Simulation summary

PbPtF6 (R-3) / GGA-PBE / mean atomic volume 14.2 Å³ per atom